Q: What does PET-OMat-S (machine-learned potential) give for orthorhombic silver aluminium telluride in Pmn2₁ (-1.6% biaxial strain in the (100) plane)?
A: The lowest zone-center optical phonon frequency (negative if imaginary) is 20.46 cm-1.

Q: What does r²SCAN give for orthorhombic InGa₂Al₃Sb₆ in Pmm2?
A: The lowest zone-center optical phonon frequency (negative if imaginary) is 41.60 cm-1, the orientation-averaged phonon thermal conductivity at 300 K is 18.99 W/m-K and the Tr(κ_L)/3 at 300 K with zero isotopic mass variance is 19.24 W/m-K.

Task: estimate the DD-r2SCANH result for CsZnInBr2Cl4 in C2.
Answer: calculated direct gap E_g,dir 6.505 eV

Q: What does r2SCAN+rVV10 give for orthorhombic Fr₂Mn₂BrCl₅ in Amm2 (+1.6% uniaxial strain along [100]) (remark: not the ground state)?
A: The atomic volume is 30 Å³ per atom.